Computed values

Formula & Space group & Case & Theory & Result \\
\hline
VSn & I4/mmm & - & HSE12s & near-Fermi-level density of states (DOS, window half-width ≈ 0.2 eV) 0.382 states/eV per atom; ⟨vF⟩ 5.991 10⁵ m/s \\
CoPt₂ & I4/mmm & - & GAM & near-Fermi-level density of states (DOS, window half-width ≈ 0.2 eV) 0.891 states/eV per atom; ⟨vF⟩ 4.326 10⁵ m/s; spin polarization ratio near the Fermi energy -61.39 %; highest spin magnetic moment among all atomic sites 2.137 μB \\
ordered Hf₀.₅Zr₀.₅TaSi & - & (100)-oriented film, t ≈ 8 Å, outermost Ta atoms replaced with Ti & GGA-PBEsol & near-Fermi-level density of states (DOS, window half-width ≈ 0.2 eV) 1.042 states/eV per atom \\
ZrAu & P4/nmm & (101) slab, t_film = 12.2 Å & GGA-PBEsol & near-Fermi-level density of states (DOS, window half-width ≈ 0.2 eV) 0.750 states/eV per atom \\